Calculated properties

Experiment gives HfTiO4 (Pbcn) a density of 7.21 g/cm³.
Q: What does DFT-r2SCAN give for orthorhombic HfTiO<sub>4</sub> [Cmmm]?
A: The mass density is 7.01 g cm⁻³ and the energy of cohesion is 7.24 eV/atom.

Q: What does diffusion Monte Carlo on cohesion (with LDA's fixed nodes, against r2SCAN) give for RbCO2F [P21/c]?
A: The DMC correction to the cohesive energy is -0.06 eV/atom.

Q: What does DFT-HSE06 give for scheelite-type KIO<sub>4</sub>?
A: The theoretical smallest direct gap is 4.45 eV.

Task: estimate the DD-RSH-CAM with spin-orbit coupling result for monoclinic Ba<sub>2</sub>O(SeO<sub>4</sub>) [C2/m].
Answer: theoretical E<sub>g</sub>^dir − E<sub>g</sub> (DD-RSH-CAM) 0.03 eV

Task: estimate the a photovoltaic cell's simulation (drift-diffusion, with HSE06's gap and AMSET on r2SCAN's bands) result for pyrite-type ZnSe2 [Pa-3].
Answer: η<sub>cell</sub> under solar irradiation 7.91 %, FF (solar illumination) 79 %, short-circuit current density J<sub>sc</sub> normalized to solar irradiance 113 mA/W and open-circuit voltage under solar illumination 0.88 V

Task: estimate the r2SCAN+U result for the (210) surface plane of orthorhombic NaDyTi<sub>2</sub>O<sub>6</sub> [Pmn2<sub>1</sub>].
Answer: surface formation energy 1.23 J/m2

Q: What does the RPA on the bulk modulus (on r2SCAN's orbitals) give for V<sub>4</sub>AlC<sub>3</sub> MAX phase?
A: The random phase approximation (RPA) bulk modulus B is 221 GPa.

Task: estimate the r2SCAN+U result for triclinic MgCrV(PO<sub>4</sub>)<sub>2</sub>F<sub>2</sub> [P-1].
Answer: mass density 3.39 g cm⁻³ and energy above the lowest-energy combination of other phases 39 meV atom⁻¹

Q: What does r2SCAN+rVV10 give for monoclinic Cu2GeS3 [Cc]?
A: The average volume per atom is 18.1 Å^3/atom.

Task: estimate the DFT-r2SCAN result for cubic Cu<sub>7</sub>Si [Fm-3m].
Answer: mass density 8.53 g cm⁻³, energy above the lowest-energy combination of other phases 12 meV atom⁻¹, energy of cohesion 4.03 eV/atom and DOS at the Fermi level 0.23 per eV per atom

Q: What does DFT-r2SCAN give for triclinic CuNbO<sub>3</sub>F [P-1]?
A: The formation enthalpy is -2.29 eV/atom.

Task: estimate the DFT-r2SCAN result for the (21-31) surface plane of hexagonal ScMgIn [P-62m].
Answer: surface formation energy 1.12 J/m2

Task: estimate the DFT-r2SCAN result for Ta3Al2C [P4132].
Answer: average volume per atom 14.7 Å^3/atom

Q: What does PBEsol+DMFT at 600 K with a fixed double counting give for FeNi7 [Fm-3m]?
A: The magnetic-ion PDOS normalized to the total DOS at the poorer DMFT gap edge (0 when the gap is absent or determined by a wide band) is 0.00 % and the average long-lived magnetic moment of the Fe atoms from DMFT is 2.65 μ_B.

Q: What does DFT-r2SCAN give for orthorhombic CuGeAsSe [Pca2<sub>1</sub>]?
A: The formation enthalpy is -0.18 eV/atom.

Task: estimate the DFT-HSE06 result for cubic TlAlO<sub>2</sub> [Fd-3m].
Answer: theoretical VBM–CBM gap 3.44 eV

Task: estimate the DFT-r2SCAN result for the (100) surface plane of orthorhombic Ti<sub>2</sub>Pd<sub>2</sub>Cu [Cmcm].
Answer: vacuum work function 4.63 eV

Q: What does r2SCAN+U give for triclinic SrFe<sub>2</sub>(P<sub>2</sub>O<sub>7</sub>)<sub>2</sub> [P-1]?
A: The K<sub>0</sub> is 76 GPa.

Q: What does DFT-r2SCAN give for orthorhombic ZrNiZn<sub>4</sub> [Pmma]?
A: The average volume per atom is 14.8 Å^3/atom.

Task: estimate the DFT-r2SCAN result for hexagonal Ti<sub>2</sub>MnFe<sub>3</sub> [P6<sub>3</sub>/mmc].
Answer: average volume per atom 13.5 Å^3/atom

Q: What does DFT-r2SCAN give for tetragonal Hf<sub>4</sub>Ni<sub>3</sub>P<sub>8</sub> [P-4m2]?
A: The formation enthalpy is -0.96 eV/atom.

Task: estimate the DFT-HSE06 result for monoclinic Ni<sub>5</sub>O<sub>6</sub> [C2/m].
Answer: E (HSE06) 231 GPa, shear modulus (HSE06) 91 GPa, HSE06 bulk modulus 163 GPa and specific acoustic impedance 41.89 MRayl

Task: estimate the DFT-r2SCAN result for KGe2N3 [Cmc21].
Answer: K<sub>0</sub> 157 GPa

Q: What does DFT-r2SCAN give for Cr5S8 [C2/m]?
A: The formation enthalpy is -0.97 eV/atom.